Compound & Space group & Theory & Lowest zone-center optical phonon frequency (negative if imaginary) [cm^-1] \\
\hline
SiBiTe3 & P-31m & rVV10 & 20.17 \\